α-cristobalite SiO2(101) with 4.9 single silanols per nm², reaction O-SiH(OH)2* + H2O → O-Si(OH)3* + H2 (co-reactant's ligand exchange; following O-H* + SiH(NMe2)3 → O-SiH(NMe2)2* + HNMe2 and then O-SiH(NMe2)2* + H2O → O-SiH(NMe2)(OH)* + HNMe2 and then O-SiH(NMe2)(OH)* + H2O → O-SiH(OH)2* + HNMe2; the grafted Si is bonded to one O of the surface), 1.63 nm² cell by r2SCAN+rVV10 (remark: not checked against measurements) → adsorption energy E<sub>ads</sub> of the reactant (negative = exothermic) -0.77 eV, ΔE<sub>rxn</sub> (separated reactants → separated products) -0.91 eV, reaction energy from separated reactants to separated products at the most favorable site found -1.07 eV, ΔE (separated reactants → adsorbed products, before desorption) -1.01 eV, desorption energy E<sub>des</sub> of the gaseous product 0.10 eV